Computed values

Compound & Case & Functional & Result \\
\hline
gaseous LaH(OEt)2 & name: diethoxohydridolanthanum & ωB97X-D3(BJ) & Hirshfeld charge on the La atom 0.93 e; Hirshfeld charge on the lone H on the central La -0.30 e; Hirshfeld charge on each ethoxo ligand -0.32 e \\
gaseous La(NH2)(OEt)2⁻ & doublet, anion of: amidodiethoxolanthanum & ωB97X-D3(BJ) & Hirshfeld charge on the La atom 0.25 e; Hirshfeld charge on the amido ligand -0.39 e; Hirshfeld charge on each ethoxo ligand -0.43 e; Hirshfeld spin population on the La atom 0.95; Hirshfeld spin population on the amido ligand 0.01; Hirshfeld spin population on each ethoxo ligand 0.02 \\